Within rev-vdW-DF2, N atom adsorbed on Rh(111) at a PF3 precoverage of 3.0 nm⁻² (1.01 nm² surface supercell) is found to have a shortest bond from adsorbate N to surface Rh of 1.89 Å.